Calculated properties

Crystal, Symmetry, Case, Functional, Remark, Result
beta-silicon nitride, "P63/m, #176", "Re substituting for Si (Re_Si), total magnetization (μB): 1 for q = -4, 2 for q = -5, metastable minimum for q = -5", HISS, one charge is never the lowest (negative U); an unsure charge correction; such values missed their lab check, "relaxation energy (charge -4, from the geometry of charge -5) 0.90 eV; Huang Rhys factor (charge -4, from the geometry of charge -5) 24; effective phonon energy (charge -4, along the -4/-5 configuration coordinate) 31 meV; relaxation energy (charge -5, from the geometry of charge -4) 1.01 eV; Huang Rhys factor (charge -5, from the geometry of charge -4) 23; effective phonon energy (charge -5, along the -4/-5 configuration coordinate) 37 meV"
monoclinic HfO2, P21/c, "Se on O's site, on the O site with 4 Hf neighbours at a mean 2.20 Å, net spin 0 μB at charge +6 and 1 μB at charge +5, in a metastable form at charge +6", DD-r2SCAN, it has rearranged away from the named sites; a lower electronic state was found; one charge is never the lowest (negative U); an unsure charge correction; such values missed their lab check, "relaxation energy (charge +6, from the geometry of charge +5) 1.90 eV; relaxation energy (charge +5, from the geometry of charge +6) 3.28 eV"